trigonal ZrTi [P-3m1]; optB86b-vdW; formation energy 0.1 eV/atom
rhombohedral Ta<sub>2</sub>Si<sub>3</sub>C<sub>5</sub> [R3m]; GGA-PBE; formation energy -0.1 eV/atom
HfZrTi2O8 [P2]; r²SCAN; formation energy -3.6 eV/atom
PbSnBr6 [P312]; r2SCAN+D3(BJ); formation energy -1.1 eV/atom
monoclinic Pt<sub>2</sub>Ni<sub>2</sub>SiGe<sub>3</sub> [Pm]; r²SCAN (remark: doubtful: it includes the strain energy of another functional's geometry); formation energy -0.4 eV/atom
hexagonal zinc silicon nitride [P-6m2]; r2SCAN+D3(BJ); formation energy -0.1 eV/atom
orthorhombic RhCo [Cmmm]; LDA; formation energy 0.3 eV/atom
orthorhombic Sr<sub>2</sub>GdMn<sub>3</sub>O<sub>7</sub> [Pmmm]; PBE+U; formation energy -2.6 eV/atom
orthorhombic Ag<sub>2</sub>IBr [Imma]; LDA (remark: doubtful: it includes the strain energy of another functional's geometry); formation energy -0.4 eV/atom
cubic germanium telluride; WC; formation energy -0.1 eV/atom [experiment: GeTe (R3m): formation enthalpy = -33.5 kJ/mol]
HfTaC2 [R-3m]; SevenNet-l3i5 (machine-learned potential); formation energy -0.9 eV/atom
Ag2BC2 [I4/mmm]; r²SCAN (remark: doubtful: it includes the strain energy of another functional's geometry); formation energy 1.2 eV/atom
hexagonal VNbC<sub>2</sub> [P-6m2]; GGA-PBE; formation energy -0.1 eV/atom
monoclinic Cr<sub>8</sub>Co<sub>4</sub>P<sub>11</sub>As [Pm]; GGA-PBE; formation energy -0.5 eV/atom
tetragonal Mn<sub>2</sub>FePt<sub>9</sub> [P4/mmm]; GGA-PBEsol (remark: doubtful: it includes the strain energy of another functional's geometry); formation energy -0.3 eV/atom
SrAg4As2 [R-3m]; GGA-PBE; formation energy -0.3 eV/atom